Simulation summary

DFT-r2SCAN gives monoclinic Nb2O8ZnZr [P2, #3] a computed Eg (nonpolar reference) of 3.02 eV.
DFT-r2SCAN gives rhombohedral AlBiO3 [R3m, #160] a computed Eg (nonpolar reference) of 2.10 eV.
DFT-r2SCAN predicts that orthorhombic H3LiO5S [Pna21, #33] has a computed Eg (nonpolar reference) of 5.88 eV.
DFT-r2SCAN predicts that triclinic Nb2O11Sr6 [P1, #1] has a computed Eg (nonpolar reference) of 4.08 eV.
DFT-r2SCAN gives LiNbO3-type MgO3Sn a computed Eg (nonpolar reference) of 2.99 eV.
DFT-r2SCAN predicts that orthorhombic Ag3N5O6 [Cmc21, #36] has a computed Eg (nonpolar reference) of 1.46 eV.
r²SCAN+rVV10 gives orthorhombic GeO [Pca21, #29] a computed Eg (nonpolar reference) of 2.50 eV.
r²SCAN+rVV10 predicts that monoclinic KPrS4Si [P21, #4] (remark: 4f levels left out) has a computed Eg (nonpolar reference) of 2.80 eV.